Computed values

YSbSe3 (P21/m) by r²SCAN+rVV10 => average second-order on-site IFC of Y atoms 116 N/m, average second-order on-site IFC of Sb atoms 108 N/m, average second-order on-site IFC of Se atoms 87 N/m
layered double perovskite Cs4CdSb2Cl12 by r²SCAN+rVV10 => average second-order on-site IFC of Cs atoms 19 N/m, average second-order on-site IFC of Cd atoms 102 N/m, average second-order on-site IFC of Sb atoms 159 N/m, average second-order on-site IFC of Cl atoms 49 N/m
triclinic CsPO2S (P-1) by r²SCAN+rVV10 => average second-order on-site IFC of Cs atoms 32 N/m, average second-order on-site IFC of P atoms 786 N/m, average second-order on-site IFC of O atoms 345 N/m, average second-order on-site IFC of S atoms 172 N/m
orthorhombic Ti3ZnN (Cmcm) by r²SCAN => average second-order on-site IFC of Ti atoms 196 N/m, average second-order on-site IFC of Zn atoms 119 N/m, average second-order on-site IFC of N atoms 242 N/m
CaNiCoF6 (P42nm) by r²SCAN+U => average second-order on-site IFC of Ca atoms 175 N/m, average second-order on-site IFC of Ni atoms 217 N/m, average second-order on-site IFC of Co atoms 193 N/m, average second-order on-site IFC of F atoms 108 N/m
monoclinic YTiSi2O7 (C2) by r²SCAN+U => average second-order on-site IFC of Y atoms 247 N/m, average second-order on-site IFC of Ti atoms 270 N/m, average second-order on-site IFC of Si atoms 717 N/m, average second-order on-site IFC of O atoms 310 N/m
Bi2WO6 (Pca21) by r²SCAN => average second-order on-site IFC of Bi atoms 186 N/m, average second-order on-site IFC of W atoms 753 N/m, average second-order on-site IFC of O atoms 209 N/m
tetragonal Mg3MnTe4 (P-4m2) by r²SCAN+rVV10 => average second-order on-site IFC of Mg atoms 81 N/m, average second-order on-site IFC of Mn atoms 88 N/m, average second-order on-site IFC of Te atoms 96 N/m